r²SCAN+rVV10 gives Nb2Se (100)/Rh (110) a separation work of 3.39 J/m^2, a minimum distance across the interface d_min of 2.51 angstrom and a contact potential difference Φ(film) − Φ(substrate) of -0.51 eV.
r²SCAN+rVV10 predicts that Se (10-10)/InF3 (0001) has a separation work of 0.25 J/m^2, a minimum distance across the interface d_min of 2.91 angstrom and an interface dipole barrier of -0.42 eV.
r²SCAN+rVV10 gives Ta2C (01-11)/PtCoO2 (01-12) a separation work of 3.18 J/m^2, a minimum distance across the interface d_min of 2.00 angstrom and a contact potential difference Φ(film) − Φ(substrate) of -0.44 eV.
r²SCAN+rVV10 predicts that bilayer SnCPH3O3 has an interfacial work of separation of 0.196 J/m^2, an in-plane interlayer spring constant per unit area (k_∥) of 12.8 GPa/nm and a spacing between the closest atomic planes of the two layers of 0.839 angstrom.
r²SCAN+rVV10 predicts that CaCrO4 (110)/CaH2 (001) has a separation work of 0.61 J/m^2, a minimum distance across the interface d_min of 2.34 angstrom and an interface dipole barrier of 0.76 eV.
r²SCAN+rVV10 gives the RuAl (110)–Sn-terminated CaSnO3 (010) interface (remark: the interface didn't stay intact; this method failed its lab check) an ideal work of separation (W_sep) of 2.27 J/m^2, a W_adh (upper limit 2 × metal surface energy) of 2.27 J/m^2 and a wetting angle of 99 deg.
r²SCAN+rVV10 predicts that tetragonal ZrO2 (101)/SiB3 (110) has a separation work of 1.79 J/m^2, a minimum distance across the interface d_min of 1.42 angstrom and an interface dipole barrier of -0.66 eV.
r²SCAN+rVV10 predicts that LaP (100)/AlGaAs2 (100) [zincblende (110)] has a separation work of 0.76 J/m^2, a minimum distance across the interface d_min of 2.41 angstrom and an interface dipole barrier of -0.79 eV.